Task: estimate the r²SCAN result for O_i in a-In-Ga-O (In:Ga = 3:1) (remark: a learned potential made the glass; not checked against measurements, and a related check on crystals missed).
Answer: std. dev. of the charge-state transition level ε(0/-2) over sites 0.12 eV

Q: What does r²SCAN give for an H at an O vacancy site in amorphous In Hf oxide with In and Hf in the atomic ratio 5:1 (remark: a learned potential made the glass; not checked against measurements; the RPA puts such levels lower in energy; leaves out sites that trap nothing; some of its traps are shallow in r2SCAN, and may ionise in a larger cell)?
A: The std. dev. of the charge-state transition level ε(+1/-1) over sites is 0.26 eV and the σ of ε(+1/-1) over sites, after any downhill hop at each charge is 0.38 eV.